Relaxed structures from a DFT study of Sc on Si's site at the C core of the basal 30° Shockley partial in SiC (P63mc)

They can include metastable forms and reference structures, such as a clean host or a free molecule. Learned potentials proposed many of the starting structures, and made any amorphous part.

The defect in the dipole's cell (C448ScSi447, charge -1), relaxed in r2SCAN:
896
Lattice="19.1785 -20.1684 -0.681 18.2296 20.1684 0.7312 0 0 12.3107" pbc="T T T"
Si 11.882 0.268 0.043
Si 20.817 -2.2 0.133
C 15.402 -0.329 0.087
C 17.269 -17.957 0.194
Si 20.842 -17.335 0.202
C 20.896 -5.352 0.243
Si 19.104 -4.729 0.229
C 19.052 -2.834 0.158
C 24.431 -2.799 0.186
Si 15.491 -2.218 0.191
Si 26.207 -2.137 0.197
C 15.552 -15.434 0.287
C 20.887 -15.439 0.255
Si 19.115 -14.81 0.264
C 19.14 -12.912 0.294
C 24.503 -12.911 0.322
Si 15.585 -12.289 0.326
Si 20.925 -12.285 0.296
C 15.592 -10.404 0.325
C 20.931 -10.393 0.307
Si 17.369 -9.772 0.303
Si 22.714 -9.759 0.328
C 17.361 -7.879 0.285
C 22.705 -7.857 0.32
Si 15.581 -7.26 0.298
Si 20.917 -7.243 0.286
C 15.562 -5.375 0.27
Si 13.78 -4.754 0.308
Si 24.472 -4.695 0.28
C 13.743 -2.862 0.272
Si 10.246 -2.311 0.329
C 13.805 -12.904 0.364
C 10.257 -10.393 0.425
C 26.289 -10.394 0.389
Si 12.036 -9.775 0.374
C 12.033 -7.894 0.354
Si 10.251 -7.285 0.413
Si 26.285 -7.209 0.395
C 10.249 -5.416 0.416
C 26.28 -5.297 0.36
Si 28.072 -9.763 0.454
C 28.067 -7.85 0.479
Si 8.476 -4.784 0.49
Si 29.895 -4.698 0.544
C 8.485 -2.912 0.529
C 31.672 -5.349 0.597
C 29.938 -2.8 0.604
Si 8.658 0.249 0.58
C 3.203 -2.865 0.666
Si 4.979 -2.227 0.677
Si 31.752 -2.191 0.69
C 31.876 -0.297 0.837
Si 3.309 0.295 0.812
Si 35.419 0.32 0.838
C 4.972 -0.413 0.942
Si 30.141 0.344 0.911
C 3.429 2.203 0.884
C 8.854 2.126 0.998
C 30.201 2.242 1.026
Si 7.06 2.838 0.96
Si 33.74 2.845 0.963
C 7.11 4.735 1.033
Si 5.312 5.353 0.976
Si 7.115 7.869 1.049
Si 28.48 2.971 1.142
Si 10.699 5.301 1.128
Si 32.018 5.374 1.07
C 10.692 7.219 1.129
C 28.49 4.826 1.163
Si 26.71 5.419 1.24
C 26.709 7.295 1.23
Si 12.474 7.855 1.209
Si 28.488 7.904 1.171
C 12.466 9.757 1.218
Si 24.926 10.398 1.224
C 24.928 12.276 1.219
Si 12.473 12.925 1.249
C 24.998 2.251 1.315
C 12.501 4.687 1.262
C 23.183 4.751 1.321
Si 16.078 5.349 1.328
Si 21.405 5.371 1.342
C 16.054 7.245 1.285
C 21.385 7.261 1.308
Si 17.828 7.874 1.304
Si 23.154 7.894 1.283
C 17.818 9.762 1.292
C 23.15 9.772 1.263
Si 14.25 10.39 1.262
Si 19.597 10.395 1.291
C 14.253 12.291 1.282
C 19.601 12.286 1.298
Si 17.827 12.913 1.307
Si 23.158 12.908 1.265
C 17.85 14.801 1.338
C 23.171 14.786 1.296
Si 16.08 15.438 1.338
Si 21.404 15.422 1.334
Si 25.073 0.352 1.437
C 14.346 2.191 1.423
C 19.709 2.215 1.428
Si 12.527 2.788 1.354
Si 17.92 2.836 1.427
Si 23.224 2.863 1.371
C 17.867 4.725 1.358
C 16.128 17.332 1.4
Si 17.92 17.962 1.416
C 23.342 -0.298 1.526
Si 19.808 0.32 1.535
C 17.996 19.857 1.496
C 18.062 -0.322 1.575
Si 14.456 0.299 1.6
C 19.926 -17.956 1.726
Si 18.166 -17.328 1.743
C 16.395 -2.846 1.73
C 21.729 -2.822 1.695
Si 18.15 -2.21 1.685
Si 23.5 -2.181 1.69
C 12.672 -0.349 1.694
C 18.213 -15.437 1.797
Si 16.447 -14.805 1.826
Si 21.796 -14.815 1.802
C 21.819 -12.912 1.832
Si 18.252 -12.29 1.837
C 18.259 -10.401 1.842
Si 20.038 -9.766 1.842
C 14.694 -7.881 1.846
C 20.03 -7.87 1.827
Si 18.247 -7.252 1.817
C 18.225 -5.364 1.78
C 23.581 -5.332 1.821
Si 16.44 -4.739 1.791
Si 21.781 -4.717 1.776
C 27.205 -2.72 1.817
Si 12.827 -2.232 1.803
C 16.47 -12.912 1.856
Si 12.924 -12.275 1.913
Si 23.608 -12.289 1.857
C 12.927 -10.399 1.905
C 23.61 -10.39 1.874
Si 14.702 -9.771 1.866
Si 25.394 -9.755 1.918
C 25.387 -7.843 1.923
Si 12.912 -7.265 1.88
Si 23.597 -7.228 1.864
C 12.894 -5.38 1.863
Si 11.111 -4.756 1.937
Si 27.191 -4.653 1.905
C 11.068 -2.832 1.944
Si 9.364 -9.776 1.972
C 9.363 -7.903 1.958
Si 7.589 -7.28 2.018
Si 28.966 -7.221 2.036
C 7.6 -5.411 2.039
C 28.975 -5.315 2.052
Si 5.84 -4.759 2.103
Si 7.662 -2.26 2.108
Si 29.05 -2.159 2.145
Si 32.581 -4.722 2.16
C 5.883 -2.882 2.167
C 32.629 -2.825 2.228
Si 2.34 -2.208 2.214
C 7.823 -0.368 2.194
Si 34.429 -2.201 2.266
C 2.376 -0.313 2.315
Si 0.646 0.32 2.327
Si 6.009 0.28 2.296
Si 27.634 0.55 2.347
C 34.515 -0.306 2.366
Si 32.759 0.329 2.402
Si 4.352 2.819 2.439
C 29.271 -0.293 2.455
C 6.132 2.183 2.46
C 32.843 2.22 2.497
C 4.398 4.719 2.495
Si 9.78 2.731 2.62
Si 31.092 2.861 2.567
C 9.797 4.655 2.635
C 31.125 4.75 2.615
Si 8.01 5.334 2.578
C 8.015 7.244 2.599
C 27.619 2.368 2.705
Si 29.37 5.418 2.694
C 29.377 7.295 2.702
Si 9.797 7.858 2.66
C 9.791 9.764 2.684
Si 11.572 10.396 2.748
Si 25.852 2.917 2.825
C 25.828 4.789 2.797
Si 13.397 5.33 2.802
Si 24.055 5.395 2.844
C 13.377 7.233 2.763
C 18.722 7.253 2.85
C 24.044 7.279 2.819
Si 15.155 7.866 2.812
Si 20.494 7.882 2.845
Si 25.818 7.902 2.775
C 15.145 9.759 2.807
C 20.486 9.766 2.828
C 25.815 9.774 2.756
Si 16.926 10.393 2.828
Si 22.262 10.4 2.806
C 11.57 12.304 2.773
C 16.931 12.289 2.841
C 22.266 12.285 2.807
Si 15.153 12.915 2.83
Si 20.494 12.911 2.837
C 11.612 2.139 2.897
C 22.358 2.229 2.93
C 15.194 4.714 2.868
C 20.529 4.734 2.893
Si 18.747 5.359 2.89
C 15.176 14.807 2.862
C 20.512 14.793 2.869
Si 18.747 15.434 2.887
C 18.786 17.326 2.947
C 26.053 -0.247 2.99
Si 22.446 0.334 3.046
C 17.041 2.205 2.975
Si 15.242 2.824 2.95
Si 20.578 2.846 2.952
C 15.408 -0.334 3.131
C 20.701 -0.312 3.093
Si 17.152 0.31 3.088
C 19.05 -2.834 3.238
Si 20.814 -2.199 3.213
C 17.266 -17.956 3.272
Si 20.838 -17.335 3.277
C 20.889 -15.441 3.332
Si 19.116 -14.81 3.341
C 15.563 -5.376 3.344
C 20.895 -5.353 3.322
Si 19.103 -4.729 3.308
C 13.744 -2.867 3.329
C 24.447 -2.786 3.262
Si 15.491 -2.222 3.256
Si 26.235 -2.117 3.281
Si 11.793 0.257 3.292
C 15.552 -15.433 3.364
C 13.806 -12.904 3.441
C 19.141 -12.913 3.371
C 24.502 -12.918 3.398
Si 15.585 -12.288 3.402
Si 20.927 -12.29 3.373
C 15.592 -10.404 3.4
C 20.932 -10.396 3.384
Si 17.369 -9.772 3.38
Si 22.714 -9.761 3.406
C 12.033 -7.894 3.431
C 17.361 -7.879 3.361
C 22.704 -7.859 3.398
Si 15.582 -7.261 3.375
Si 20.917 -7.243 3.364
C 26.282 -5.297 3.436
Si 13.781 -4.757 3.38
Si 24.478 -4.689 3.357
C 10.257 -10.392 3.503
C 26.288 -10.395 3.468
Si 12.036 -9.775 3.45
Si 28.072 -9.763 3.532
Si 10.252 -7.287 3.481
Si 26.285 -7.208 3.471
C 10.248 -5.418 3.486
C 28.067 -7.851 3.557
Si 8.475 -4.791 3.577
Si 29.893 -4.699 3.627
C 8.476 -2.919 3.639
Si 10.228 -2.315 3.59
C 31.671 -5.349 3.675
C 3.219 -2.846 3.732
C 29.933 -2.802 3.694
Si 5.003 -2.217 3.712
Si 31.746 -2.187 3.775
C 5.082 -0.323 3.817
Si 3.325 0.307 3.839
Si 8.594 0.262 3.833
C 31.855 -0.293 3.933
Si 35.412 0.321 3.92
Si 30.099 0.352 4.005
C 3.428 2.202 3.957
Si 7.038 2.807 4.033
Si 33.739 2.847 4.041
C 8.818 2.142 4.09
C 30.203 2.24 4.11
C 7.088 4.705 4.087
Si 5.304 5.345 4.051
Si 32.018 5.375 4.147
Si 7.114 7.869 4.128
C 10.222 -0.506 4.155
Si 28.474 2.927 4.229
C 28.486 4.802 4.244
Si 10.703 5.3 4.202
C 10.694 7.217 4.206
Si 28.487 7.906 4.249
C 12.508 4.691 4.333
Si 26.712 5.414 4.318
C 26.71 7.292 4.308
Si 12.475 7.854 4.286
C 12.466 9.756 4.296
C 23.15 9.772 4.34
Si 14.25 10.39 4.34
Si 24.926 10.397 4.302
C 24.928 12.276 4.295
Si 12.473 12.924 4.327
Si 23.157 12.904 4.341
C 24.998 2.26 4.39
Si 12.539 2.797 4.426
Si 23.225 2.865 4.446
C 17.866 4.724 4.436
C 23.183 4.751 4.398
Si 16.077 5.348 4.406
Si 21.405 5.371 4.419
C 16.053 7.244 4.362
C 21.385 7.261 4.386
Si 17.828 7.874 4.382
Si 23.154 7.894 4.36
C 17.818 9.762 4.369
Si 19.597 10.396 4.368
C 14.253 12.291 4.36
C 19.601 12.287 4.375
Si 17.827 12.913 4.385
C 17.849 14.801 4.416
C 23.171 14.782 4.369
Si 16.08 15.437 4.416
Si 21.41 15.43 4.407
Si 25.112 0.369 4.498
C 14.362 2.192 4.494
C 19.706 2.214 4.506
Si 17.917 2.834 4.505
C 16.126 17.332 4.478
Si 17.916 17.963 4.495
C 23.363 -0.289 4.587
Si 19.798 0.319 4.614
C 17.983 19.858 4.581
C 12.851 -0.366 4.748
C 18.044 -0.321 4.655
Si 14.539 0.298 4.661
C 19.932 -17.961 4.803
Si 18.168 -17.331 4.82
C 16.384 -2.843 4.809
C 21.734 -2.82 4.77
Si 18.143 -2.209 4.763
Si 23.505 -2.174 4.762
C 18.216 -15.44 4.875
Si 16.447 -14.806 4.904
Si 21.793 -14.813 4.882
C 16.47 -12.912 4.934
C 21.819 -12.913 4.911
Si 18.253 -12.291 4.915
Si 23.608 -12.293 4.935
C 18.259 -10.401 4.919
Si 14.707 -9.777 4.944
Si 20.038 -9.768 4.919
C 14.705 -7.894 4.923
C 20.029 -7.871 4.904
Si 18.245 -7.253 4.895
Si 23.597 -7.228 4.94
C 12.928 -5.42 4.941
C 18.222 -5.364 4.858
C 23.582 -5.332 4.895
Si 16.435 -4.738 4.869
Si 21.783 -4.716 4.853
C 27.196 -2.73 4.898
Si 12.873 -2.26 4.877
Si 12.924 -12.275 4.99
C 12.928 -10.398 4.983
C 23.61 -10.393 4.952
Si 25.393 -9.754 4.996
C 9.365 -7.894 5.036
C 25.387 -7.842 5
Si 12.929 -7.286 4.958
Si 11.153 -4.837 5.012
Si 27.188 -4.656 4.983
C 11.17 -3.009 5.013
Si 9.366 -9.772 5.05
Si 7.587 -7.28 5.096
Si 28.965 -7.223 5.114
C 7.59 -5.411 5.118
C 28.972 -5.319 5.131
Si 5.827 -4.76 5.176
Si 32.581 -4.723 5.237
C 5.843 -2.878 5.232
Si 7.601 -2.253 5.191
Si 29.021 -2.147 5.224
C 32.631 -2.828 5.303
Si 2.353 -2.21 5.289
Si 34.428 -2.201 5.342
C 7.619 -0.358 5.288
C 2.425 -0.316 5.369
C 34.513 -0.306 5.441
Si 0.667 0.315 5.394
Si 5.93 0.304 5.359
C 29.159 -0.262 5.516
Si 32.767 0.331 5.472
C 6.108 2.192 5.538
Si 4.338 2.827 5.52
C 32.846 2.221 5.575
Si 31.095 2.864 5.641
C 4.391 4.721 5.574
Si 8.004 5.311 5.646
Si 9.8 2.74 5.69
C 9.801 4.657 5.708
C 31.126 4.752 5.692
C 8.011 7.228 5.67
Si 9.795 7.852 5.736
C 27.59 2.372 5.779
Si 29.372 5.42 5.763
C 13.377 7.231 5.841
C 29.377 7.295 5.776
C 9.788 9.76 5.761
C 25.817 9.775 5.833
Si 11.57 10.394 5.825
C 10.248 -0.516 5.893
Si 25.837 2.928 5.9
C 15.193 4.713 5.949
C 25.822 4.796 5.877
Si 13.396 5.327 5.882
Si 24.051 5.399 5.922
C 18.722 7.252 5.927
C 24.042 7.281 5.897
Si 15.155 7.865 5.89
Si 20.494 7.881 5.923
Si 25.818 7.902 5.852
C 15.145 9.758 5.885
C 20.486 9.765 5.905
Si 16.926 10.392 5.906
Si 22.262 10.398 5.884
C 11.569 12.302 5.851
C 16.93 12.288 5.918
C 22.266 12.283 5.884
Si 15.153 12.914 5.908
Si 20.495 12.913 5.913
C 15.176 14.806 5.939
C 20.515 14.798 5.943
C 25.946 -0.285 6.047
C 11.643 2.156 5.956
C 22.361 2.228 6.007
Si 15.238 2.823 6.03
Si 20.58 2.846 6.029
C 20.53 4.733 5.97
Si 18.747 5.359 5.967
Si 18.749 15.435 5.963
C 18.793 17.329 6.021
Si 22.458 0.334 6.114
Si 27.588 0.554 6.142
C 17.039 2.205 6.057
C 15.399 -0.33 6.24
C 20.709 -0.312 6.165
Si 11.871 0.265 6.199
Si 17.147 0.311 6.185
C 19.052 -2.834 6.313
C 24.431 -2.799 6.341
Si 15.491 -2.219 6.346
Si 20.817 -2.2 6.288
C 17.267 -17.957 6.351
Si 20.84 -17.338 6.358
C 15.551 -15.434 6.443
C 20.89 -15.443 6.41
Si 19.117 -14.811 6.419
C 19.142 -12.914 6.449
C 17.361 -7.879 6.441
Si 20.917 -7.243 6.441
C 15.562 -5.376 6.425
C 20.896 -5.352 6.398
Si 19.104 -4.729 6.384
Si 24.472 -4.695 6.435
C 13.744 -2.863 6.427
Si 26.207 -2.137 6.353
C 13.805 -12.904 6.519
C 24.504 -12.924 6.476
Si 15.585 -12.289 6.481
Si 20.928 -12.291 6.451
C 15.592 -10.404 6.48
C 20.932 -10.397 6.461
C 26.288 -10.396 6.543
Si 12.036 -9.775 6.53
Si 17.369 -9.773 6.459
Si 22.714 -9.761 6.482
C 12.033 -7.894 6.509
C 22.705 -7.858 6.475
Si 15.581 -7.261 6.453
Si 26.284 -7.209 6.55
C 26.28 -5.297 6.516
Si 13.78 -4.756 6.463
Si 10.249 -2.319 6.485
C 10.257 -10.394 6.58
Si 28.071 -9.764 6.609
C 28.066 -7.851 6.635
Si 10.252 -7.287 6.569
C 10.25 -5.417 6.571
Si 8.478 -4.788 6.644
Si 29.894 -4.698 6.7
C 8.489 -2.913 6.68
Si 8.667 0.243 6.743
C 31.672 -5.349 6.753
C 3.217 -2.851 6.816
C 29.937 -2.8 6.76
Si 5.001 -2.226 6.792
Si 31.751 -2.191 6.846
C 5.072 -0.332 6.856
Si 3.323 0.302 6.927
C 31.875 -0.297 6.994
Si 35.41 0.321 6.991
C 3.428 2.197 7.038
Si 30.14 0.344 7.067
C 8.854 2.114 7.149
Si 7.054 2.781 7.113
Si 33.739 2.846 7.119
Si 5.308 5.336 7.129
C 30.201 2.242 7.182
C 7.095 4.687 7.162
Si 32.018 5.374 7.225
Si 7.114 7.867 7.2
Si 28.48 2.971 7.298
C 28.49 4.826 7.318
Si 10.702 5.299 7.282
C 10.694 7.216 7.283
Si 28.488 7.903 7.326
C 12.503 4.686 7.415
Si 26.71 5.419 7.395
C 16.054 7.245 7.44
C 26.709 7.295 7.385
Si 12.475 7.854 7.363
Si 23.154 7.894 7.438
C 12.466 9.756 7.373
C 17.818 9.762 7.447
C 23.149 9.771 7.418
Si 14.25 10.39 7.417
Si 19.597 10.395 7.445
Si 24.926 10.396 7.38
C 14.253 12.291 7.437
C 24.928 12.274 7.373
Si 12.473 12.924 7.404
Si 23.156 12.902 7.419
C 23.171 14.778 7.446
C 24.998 2.251 7.471
Si 12.528 2.787 7.509
Si 23.224 2.863 7.527
C 17.868 4.725 7.514
C 23.183 4.75 7.477
Si 16.079 5.349 7.484
Si 21.405 5.37 7.497
C 21.385 7.261 7.464
Si 17.829 7.874 7.459
C 19.601 12.286 7.45
Si 17.827 12.913 7.461
C 17.848 14.801 7.491
Si 16.079 15.437 7.492
Si 21.409 15.427 7.488
Si 25.073 0.352 7.593
C 14.347 2.19 7.577
C 19.709 2.214 7.583
Si 17.92 2.836 7.582
C 16.125 17.332 7.553
Si 17.915 17.962 7.569
C 17.981 19.858 7.644
C 18.062 -0.322 7.729
C 23.342 -0.298 7.682
Si 19.808 0.32 7.689
Si 18.15 -2.21 7.84
Si 23.5 -2.181 7.845
C 12.672 -0.351 7.844
Si 14.456 0.298 7.752
C 19.932 -17.96 7.883
Si 18.17 -17.329 7.899
C 18.225 -5.365 7.935
Si 16.44 -4.739 7.946
Si 21.781 -4.717 7.931
C 16.395 -2.846 7.885
C 21.729 -2.822 7.85
C 18.215 -15.439 7.952
Si 16.448 -14.806 7.981
Si 21.799 -14.819 7.96
C 16.471 -12.913 8.011
C 21.82 -12.915 7.989
Si 18.253 -12.291 7.992
Si 23.608 -12.291 8.011
C 18.26 -10.402 7.997
C 23.61 -10.392 8.027
Si 14.702 -9.772 8.022
Si 20.038 -9.767 7.996
C 14.694 -7.881 8.001
C 20.03 -7.87 7.981
Si 12.912 -7.266 8.036
Si 18.247 -7.253 7.972
Si 23.597 -7.228 8.019
C 12.894 -5.381 8.019
C 23.581 -5.332 7.976
C 27.205 -2.72 7.972
Si 12.828 -2.234 7.958
Si 12.924 -12.276 8.069
C 12.927 -10.399 8.061
Si 9.365 -9.777 8.128
Si 25.394 -9.756 8.073
C 9.364 -7.904 8.113
C 25.387 -7.843 8.078
Si 11.112 -4.758 8.094
Si 27.191 -4.653 8.06
C 11.069 -2.834 8.098
Si 7.59 -7.282 8.172
Si 28.966 -7.222 8.191
C 7.601 -5.414 8.193
C 28.975 -5.316 8.208
Si 5.84 -4.766 8.246
Si 32.581 -4.722 8.315
C 5.883 -2.893 8.29
Si 7.663 -2.268 8.264
Si 29.05 -2.159 8.3
C 7.829 -0.378 8.335
C 32.629 -2.825 8.383
Si 2.337 -2.216 8.365
Si 34.429 -2.202 8.421
C 2.372 -0.321 8.422
Si 6.008 0.256 8.393
C 34.515 -0.306 8.522
Si 0.644 0.317 8.462
Si 27.634 0.55 8.503
C 29.271 -0.293 8.611
Si 32.76 0.329 8.559
C 6.132 2.161 8.624
Si 4.356 2.808 8.6
C 32.844 2.219 8.653
Si 31.092 2.861 8.723
C 4.4 4.711 8.653
Si 8.009 5.327 8.716
C 8.015 7.239 8.74
Si 9.784 2.728 8.78
C 9.798 4.653 8.784
C 31.125 4.75 8.77
Si 29.37 5.418 8.849
Si 9.796 7.856 8.811
C 9.79 9.762 8.838
C 27.619 2.368 8.861
C 13.378 7.233 8.918
C 29.377 7.294 8.858
Si 25.818 7.902 8.931
C 25.816 9.773 8.911
Si 11.571 10.395 8.903
C 11.57 12.303 8.929
Si 25.852 2.917 8.98
C 15.194 4.714 9.023
C 20.529 4.734 9.048
C 25.828 4.789 8.953
Si 13.397 5.33 8.957
Si 18.746 5.359 9.045
Si 24.055 5.395 8.999
C 18.722 7.253 9.005
C 24.044 7.279 8.975
Si 15.155 7.866 8.967
Si 20.494 7.882 9
C 15.145 9.759 8.962
C 20.486 9.766 8.983
Si 16.926 10.393 8.983
Si 22.262 10.399 8.962
C 16.931 12.289 8.996
C 22.266 12.284 8.962
Si 15.153 12.915 8.985
Si 20.493 12.909 8.989
C 15.176 14.807 9.017
C 20.51 14.79 9.017
Si 18.746 15.432 9.039
C 26.053 -0.247 9.146
C 11.617 2.139 9.05
C 17.042 2.205 9.13
C 22.357 2.228 9.085
Si 15.242 2.824 9.105
Si 20.578 2.846 9.107
C 18.783 17.323 9.094
C 20.7 -0.312 9.248
Si 17.153 0.31 9.242
Si 22.446 0.334 9.202
C 15.41 -0.334 9.284
C 17.269 -17.958 9.428
Si 20.852 -17.344 9.438
C 19.05 -2.834 9.394
C 24.447 -2.786 9.417
Si 15.491 -2.222 9.411
Si 20.814 -2.199 9.368
Si 26.235 -2.117 9.437
Si 11.805 0.256 9.445
C 15.553 -15.435 9.519
C 20.892 -15.446 9.488
Si 19.118 -14.813 9.495
C 19.142 -12.915 9.526
Si 20.926 -12.287 9.527
C 20.931 -10.394 9.537
Si 17.369 -9.772 9.536
C 17.362 -7.879 9.517
Si 15.582 -7.261 9.531
Si 20.917 -7.243 9.519
C 15.563 -5.376 9.5
C 20.895 -5.353 9.477
Si 13.781 -4.757 9.536
Si 19.103 -4.729 9.463
Si 24.478 -4.689 9.512
C 13.744 -2.867 9.484
C 13.806 -12.904 9.597
C 24.501 -12.912 9.552
Si 15.586 -12.289 9.557
C 15.592 -10.404 9.555
C 26.289 -10.395 9.621
Si 12.036 -9.775 9.606
Si 22.714 -9.761 9.56
C 12.033 -7.894 9.587
C 22.705 -7.859 9.553
Si 10.252 -7.287 9.637
Si 26.285 -7.209 9.626
C 10.248 -5.419 9.642
C 26.282 -5.297 9.591
C 10.257 -10.392 9.659
Si 28.072 -9.764 9.687
C 28.067 -7.851 9.712
Si 8.474 -4.792 9.732
Si 10.228 -2.311 9.745
C 4.962 -0.451 9.704
C 31.671 -5.349 9.831
Si 29.893 -4.699 9.782
C 8.476 -2.925 9.791
C 29.934 -2.802 9.85
Si 4.973 -2.256 9.82
C 3.195 -2.878 9.883
Si 31.747 -2.187 9.93
Si 3.312 0.277 9.947
Si 8.601 0.254 9.991
C 31.856 -0.293 10.089
Si 35.421 0.319 10.073
C 3.45 2.185 10.121
Si 30.1 0.352 10.161
C 8.824 2.144 10.246
Si 7.051 2.837 10.211
Si 33.741 2.845 10.196
C 7.099 4.735 10.224
Si 5.307 5.352 10.207
C 10.246 -0.499 10.292
C 30.204 2.24 10.266
Si 32.019 5.374 10.303
Si 7.115 7.867 10.278
Si 28.474 2.927 10.384
C 28.486 4.802 10.4
Si 10.701 5.3 10.356
C 10.693 7.218 10.359
Si 12.474 7.854 10.441
Si 28.487 7.906 10.405
C 24.998 2.26 10.545
C 12.507 4.692 10.487
Si 26.712 5.414 10.473
C 16.053 7.244 10.518
C 21.384 7.262 10.541
C 26.71 7.292 10.463
Si 17.828 7.874 10.537
Si 23.154 7.894 10.515
C 12.467 9.756 10.451
C 17.818 9.762 10.524
C 23.15 9.772 10.496
Si 14.25 10.39 10.495
Si 19.597 10.395 10.523
Si 24.926 10.398 10.457
C 14.253 12.291 10.515
C 19.602 12.285 10.529
C 24.929 12.276 10.451
Si 12.473 12.924 10.482
Si 17.828 12.912 10.54
Si 23.158 12.907 10.497
C 23.171 14.785 10.521
C 14.365 2.193 10.649
Si 12.541 2.798 10.581
Si 23.225 2.865 10.602
C 17.866 4.724 10.592
C 23.183 4.752 10.554
Si 16.077 5.348 10.562
Si 21.405 5.371 10.574
C 17.85 14.8 10.57
Si 16.081 15.437 10.571
Si 21.399 15.415 10.562
C 16.128 17.332 10.632
Si 17.921 17.96 10.648
C 23.363 -0.289 10.742
Si 25.112 0.369 10.653
C 19.706 2.214 10.662
Si 17.917 2.834 10.66
C 17.996 19.856 10.73
C 18.044 -0.32 10.81
Si 14.546 0.299 10.816
Si 19.798 0.319 10.769
C 21.733 -2.82 10.925
Si 18.142 -2.209 10.919
Si 23.505 -2.174 10.917
C 12.863 -0.364 10.903
C 19.937 -17.965 10.959
Si 18.173 -17.333 10.975
C 18.217 -15.441 11.03
Si 21.786 -14.797 11.038
C 18.221 -5.364 11.013
Si 16.435 -4.737 11.025
Si 21.783 -4.716 11.008
C 16.384 -2.842 10.964
Si 12.873 -2.258 11.033
Si 16.449 -14.807 11.059
C 16.471 -12.913 11.089
C 21.812 -12.9 11.066
Si 12.924 -12.275 11.146
Si 18.253 -12.291 11.07
Si 23.606 -12.288 11.09
C 12.929 -10.398 11.138
C 18.259 -10.401 11.074
C 23.61 -10.389 11.106
Si 14.707 -9.777 11.099
Si 20.038 -9.767 11.074
C 14.705 -7.894 11.079
C 20.028 -7.87 11.06
Si 12.929 -7.285 11.114
Si 18.245 -7.252 11.05
Si 23.597 -7.228 11.095
C 12.927 -5.419 11.096
C 23.582 -5.333 11.05
Si 27.188 -4.657 11.139
C 27.196 -2.73 11.053
Si 9.365 -9.771 11.206
Si 25.395 -9.755 11.151
C 9.363 -7.892 11.192
C 25.388 -7.842 11.155
Si 11.151 -4.835 11.168
C 11.168 -3.008 11.168
Si 7.585 -7.276 11.252
Si 28.966 -7.223 11.269
C 7.585 -5.406 11.274
C 28.973 -5.319 11.286
Si 5.822 -4.745 11.333
Si 7.598 -2.241 11.344
Si 32.583 -4.723 11.392
C 5.824 -2.856 11.386
Si 2.356 -2.222 11.445
Si 29.021 -2.147 11.379
C 7.707 -0.407 11.43
C 32.634 -2.828 11.459
Si 34.432 -2.202 11.498
C 2.441 -0.326 11.522
Si 0.68 0.31 11.549
Sc 5.803 0.328 11.474
C 34.522 -0.307 11.596
Si 32.772 0.33 11.627
C 29.159 -0.262 11.672
C 32.847 2.221 11.73
C 6.145 2.415 11.738
Si 4.359 2.871 11.693
C 4.375 4.76 11.731
Si 9.801 2.741 11.847
Si 31.097 2.863 11.796
C 31.127 4.751 11.847
Si 8.006 5.325 11.804
C 8.012 7.238 11.824
C 27.59 2.372 11.934
C 9.802 4.66 11.864
Si 29.372 5.42 11.918
C 29.378 7.295 11.932
Si 9.796 7.855 11.89
C 9.79 9.762 11.916
C 25.822 4.796 12.032
Si 13.394 5.327 12.038
C 13.376 7.231 11.997
Si 15.154 7.865 12.045
Si 25.818 7.903 12.007
C 15.144 9.758 12.04
C 25.816 9.776 11.989
Si 11.571 10.395 11.981
Si 22.263 10.4 12.04
C 11.57 12.303 12.007
C 22.267 12.285 12.04
C 10.269 -0.509 12.056
C 11.648 2.159 12.111
Si 25.837 2.928 12.055
C 15.192 4.714 12.105
C 20.53 4.734 12.125
Si 18.747 5.359 12.122
Si 24.051 5.399 12.077
C 18.722 7.253 12.083
C 24.042 7.281 12.052
Si 20.494 7.882 12.078
C 20.486 9.766 12.061
Si 16.926 10.392 12.061
C 16.931 12.288 12.074
Si 15.154 12.915 12.063
Si 20.494 12.908 12.07
C 15.177 14.806 12.095
C 20.512 14.787 12.101
Si 18.749 15.432 12.119
C 25.946 -0.285 12.202
C 17.039 2.206 12.213
C 22.361 2.229 12.162
Si 15.238 2.823 12.186
Si 20.58 2.846 12.184
C 18.792 17.326 12.177
C 20.709 -0.312 12.321
Si 17.148 0.311 12.342
Si 22.458 0.335 12.269
Si 27.588 0.554 12.297
